Calculated properties

Compound, Space group, Theory, Electronic density of states near the Fermi level (within about 0.2 eV) [states/eV per atom], ⟨vF⟩ [10⁵ m/s]
L12 Pt3Lu, Pm-3m, DFT (LDA), 0.666, 4.073